Simulation summary

Q: What does r2SCAN+U give for LiCo2(PO4)2 (space group C2)?
A: The volume expansion on Li insertion, relative to the empty host is -6.0 %, the average voltage for complete lithium deintercalation is 4.26 V, the binding energy averaged over all Li atoms in the crystal is 4.26 eV per atom, the ΔE vs. competing phases (all Li extracted) is 56 meV/atom and the energy above the convex hull with all lithium removed is 56 meV/atom.

Task: estimate the r2SCAN+U result for LiVO5P (space group Cmme).
Answer: volume expansion on Li insertion, relative to the empty host 5.9 %, average voltage for complete lithium deintercalation 3.72 V, binding energy averaged over all Li atoms in the crystal 3.72 eV per atom, ΔE vs. competing phases (all Li extracted) 17 meV/atom and energy above the convex hull with all lithium removed 17 meV/atom

Q: What does r2SCAN+U give for Li2BaMnV2O8 (space group P-3)?
A: The volume expansion on Li insertion, relative to the empty host is 3.6 %, the average voltage for complete lithium deintercalation is 3.48 V, the binding energy averaged over all Li atoms in the crystal is 3.48 eV per atom, the ΔE vs. competing phases (all Li extracted) is 5 meV/atom and the energy above the convex hull with all lithium removed is 5 meV/atom.

Q: What does r2SCAN+U give for Ni5LiO5F (space group P4/mmm)?
A: The volume expansion on Li insertion, relative to the empty host is 2.3 %, the average voltage for complete lithium deintercalation is 4.66 V, the binding energy averaged over all Li atoms in the crystal is 4.66 eV per atom, the ΔE vs. competing phases (all Li extracted) is 86 meV/atom and the energy above the convex hull with all lithium removed is 86 meV/atom.

Task: estimate the r2SCAN+U result for VLiSi2O6 clinopyroxene (space group C2/c).
Answer: volume expansion on Li insertion, relative to the empty host 1.6 %, average voltage for complete lithium deintercalation 3.42 V, binding energy averaged over all Li atoms in the crystal 3.42 eV per atom, ΔE vs. competing phases (all Li extracted) 61 meV/atom and energy above the convex hull with all lithium removed 61 meV/atom